Computed values

r²SCAN+U run on cubic CdFe4MnO8 (space group F-43m), temperature: 300, grain: 50 finished: share of the heat-carrying phonons' scattering that is by four-phonon collisions at 300 K by the Boltzmann equation in r2SCAN+U = 4.1 %, free path beyond which half of the heat is carried at 300 K by the Boltzmann equation in r2SCAN+U = 94.9 nm, share of the lattice thermal conductivity in r2SCAN+U at 300 K that is left in grains of 50 nm = 40 %
r²SCAN+U run on NiCr2O7 (space group P21/c), temperature: 300 finished: share of the heat-carrying phonons' scattering that is by four-phonon collisions at 300 K by the Boltzmann equation in r2SCAN+U = 32.6 %, free path beyond which half of the heat is carried at 300 K by the Boltzmann equation in r2SCAN+U = 14.0 nm
r²SCAN+U run on SmBiV2W2O12 (space group P21), temperature: 300 finished: share of the heat-carrying phonons' scattering that is by four-phonon collisions at 300 K by the Boltzmann equation in r2SCAN+U = 9.4 %, free path beyond which half of the heat is carried at 300 K by the Boltzmann equation in r2SCAN+U = 32.4 nm
r²SCAN+U run on rhombohedral BO3W (space group R-3c), temperature: 300 finished: share of the heat-carrying phonons' scattering that is by four-phonon collisions at 300 K by the Boltzmann equation in r2SCAN+U = 3.5 %, free path beyond which half of the heat is carried at 300 K by the Boltzmann equation in r2SCAN+U = 94.5 nm
r²SCAN+U run on rhombohedral B2MnO6Zr (space group R-3), temperature: 300 finished: share of the heat-carrying phonons' scattering that is by four-phonon collisions at 300 K by the Boltzmann equation in r2SCAN+U = 5.1 %, free path beyond which half of the heat is carried at 300 K by the Boltzmann equation in r2SCAN+U = 23.1 nm
r²SCAN+U run on cubic Cs2Mo3Ni2O12 (space group P213), temperature: 300 finished: share of the heat-carrying phonons' scattering that is by four-phonon collisions at 300 K by the Boltzmann equation in r2SCAN+U = 24.0 %, free path beyond which half of the heat is carried at 300 K by the Boltzmann equation in r2SCAN+U = 21.6 nm
r²SCAN+U run on tetragonal CrO7TaTb2 (space group P4122), temperature: 300 finished: share of the heat-carrying phonons' scattering that is by four-phonon collisions at 300 K by the Boltzmann equation in r2SCAN+U = 20.1 %, free path beyond which half of the heat is carried at 300 K by the Boltzmann equation in r2SCAN+U = 12.0 nm
r²SCAN+U+rVV10 run on rhombohedral AlF6Mo (space group R-3), temperature: 300 finished: share of the heat-carrying phonons' scattering that is by four-phonon collisions at 300 K by the Boltzmann equation in r2SCAN+U = 7.0 %, free path beyond which half of the heat is carried at 300 K by the Boltzmann equation in r2SCAN+U = 44.7 nm